DFT results

Formula	Space group	Case	Functional	Remark	Result
amorphous indium gallium zinc oxide with an atomic ratio of In:Ga:Zn = 1:3:6	-	O atom (bonded to 2 Ga and 1 Zn; 2.90 Å from the defect) at an O vacancy holding one H (charge -1; as H on metal; the missing O was bonded to 1 In, 1 Ga and 1 Zn; nearest metals Ga at 2.1 Å, Zn at 2.3 Å, Zn at 3.1 Å, In at 3.4 Å and Zn at 3.5 Å)	LAK on r2SCAN geometries	such values missed their lab check; a learned potential made the glass; it may ionize in a larger cell; metals trap two of the electrons, and in HSE06 such forms are almost never as stable as charge +1	quadrupole coupling C_Q of ¹⁷O 4.20 MHz
Si–Ge oxidation by HOCl(aq) in SiGe modeled as the Si(GeH3)(OH)2-GeH3 cluster	-	reactants plus 3 explicit H2O, etchant conc. 1 M, multistep oxidative route	LC-ωPBE-D3(BJ)/SMD//B3LYP-D4	this method missed its lab check; in ωB97M-V/SMD it lies below a neighboring minimum, so is no barrier from that side	Gibbs energy of the first transition state relative to the separated reactants (Si-O forms and H transfer, 25 °C) 66.9 kJ/mol
the reaction SiHCl2* → SiCl2* + H* on Si-terminated C49-TiSi2(021) (axes a < c < b)	-	-	optB88-vdW//rev-vdW-DF2	the same calculation in rev-vdW-DF2 missed its lab check	activation barrier from the adsorbed reactant 0.48 eV
NiSi2	Fm-3m	free-standing 0.62 nm thick (111) film, 6 atomic layers, both faces Si-terminated and cut 0.78 Å above the next Ni layer, 300 K, current along [1-21]	PBEsol on rescaled r2SCAN geometries	not checked against measurements; a slightly lower magnetic state may exist	ballistic conductance per width (Fermi level shifted by -0.2 eV) 3.77 G₀/nm; ballistic conductance per width (Fermi level shifted by -0.1 eV) 3.92 G₀/nm; ballistic conductance per width (Fermi level shifted by +0.1 eV) 5.61 G₀/nm; ballistic conductance per width (Fermi level shifted by +0.2 eV) 5.46 G₀/nm
reaction Al(dmap)I* → Al(dmap)* + I* on Al-terminated θ-CuAl2(001)	-	dmap: 1-dimethylamino-2-propoxide	rev-vdW-DF2	this method missed its lab check; the top lies below the separated reactants or products	activation barrier from the adsorbed reactant 0.28 eV
fluorine interstitial at the Σ5 (210)[001] symmetric tilt GB in RuAl (CsCl structure type)	-	one impurity atom per 1.19 nm²	GGA-PBEsol	not checked against measurements	segregation energy from an interstitial site in bulk RuAl (negative if bound) (most stable site) -2.01 eV
adsorbed COOH on the Si-terminated (011) facet of PtSi (axes chosen so that b < a < c)	-	-	r2SCAN+rVV10//rev-vdW-DF2	the same calculation in rev-vdW-DF2 missed its lab check	formation energy (against H2O(g), CH4(g) and H2(g)) 1.54 eV
the aqueous reaction NH3 + W(O)2(OH)(OW(O)2(OH)) → W(O)2(OH)(NH2) + W(O)2(OH)2	-	undissociated molecules at 1 mol/L in pure water, no explicit solvent	DLPNO-CCSD(T)/CBS//B3LYP-D4 plus ωB97M-V/SMD solvation	checked against only a few measurements	Gibbs energy of reaction at 25 °C 13.4 kJ/mol
rutile cell of 8 TiO2 formula units in which hafnium replaces 3 of the titanium atoms	-	orthorhombic Imm2, single SQS, no external stress, in the ideal rutile basis with b ≥ a	r2SCAN+rVV10	not checked against measurements	lattice constant a 4.692 Å; lattice constant b 4.692 Å; lattice constant c 3.053 Å; volume per formula unit 33.59 Å³; largest deviation of a cell angle from 90° 0.8 degrees
Cl_O in low-density a-InGaZnO4 (5.24 g/cm³)	-	O site with Ga–O = 1.82 Å and In–O = 2.15, 2.19 Å before defect formation	DD-PBE0	a learned potential made the glass; not checked against measurements; one site in one model	reaction energy of filling the O vacancy (negative if favourable) (from ½Cl2, charge 0 when empty and +1 when filled, Fermi level at the conduction band minimum) -2.09 eV; reaction energy of filling the O vacancy (negative if favourable) (from ½Cl2, charge +2 when empty and +1 when filled, Fermi level at the conduction band minimum) -3.96 eV
amorphous In-Ga-Zn oxide (In:Ga:Zn = 2:2:1)	-	O atom (bonded to 2 In and 1 Ga; 3.74 Å from the defect) at interstitial H (charge +1; as a hydroxyl; nearest metals Ga at 2.4 Å, In at 2.5 Å, Ga at 2.7 Å, Ga at 2.8 Å and In at 3.2 Å)	LAK on r2SCAN geometries	such values missed their lab check; a learned potential made the glass	quadrupole coupling C_Q of ¹⁷O 3.31 MHz
N in fcc Rh (at the Σ5 (001) twist GB)	-	interstitial segregant, 1.38 atoms/nm² of boundary	r²SCAN	-	shortest N-Rh distance 1.94 Å; Bader charge of the N solute -0.87 e; expansion normal to the boundary, relative to the clean one 0.08 Å
N at the Σ5 symmetric tilt grain boundary on the (310) plane with [001] tilt axis in fcc Cu	-	energetically preferred interstitial position, 0.81 nm² of boundary area per solute atom	r²SCAN	this method missed its lab check	segregation energy from an interstitial site in bulk Cu (negative if bound) -0.92 eV
the gas-phase insertion HfI4 + SiH2 → Hf(SiH2I)I3	-	-	ωB97M-V//ωB97X-D3(BJ)	this method missed its lab check on transition metals' reaction enthalpies; the bond is only partly broken in the product	reaction enthalpy at 298 K -140.8 kJ/mol; Gibbs energy of reaction at 100 °C and 1 bar -88.0 kJ/mol; Gibbs energy of reaction at 200 °C and 1 bar -73.5 kJ/mol; Gibbs energy of reaction at 300 °C and 1 bar -59.1 kJ/mol; Gibbs energy of reaction at 400 °C and 1 bar -44.9 kJ/mol
tBuNH2 adsorbed on bare TiN(100)	-	undissociated, 0.86 molecules/nm²	vdW-DF2	-	shortest bond from adsorbate N to surface Ti 2.41 Å
a Si dangling bond (backed by three Si) near the interface of SiO2 on Si0.75Ge0.25(001) strained to Si	-	0.8 Å into the Si0.75Ge0.25 from interface 2, total charge 0, reaction: Si-H + H′2 → Si-H′ + HH′	HISS + transition-state theory with a kT/h prefactor	one path at one site in one model; the same calculation in HSE06 missed its lab check	log10 of the zero-point-corrected forward rate per second (at 125 °C) -20.2; log10 of the zero-point-corrected forward rate per second (at 400 °C) -6.4; log10 of the zero-point-corrected reverse rate per second (at 125 °C) -20.3; log10 of the zero-point-corrected reverse rate per second (at 400 °C) -6.5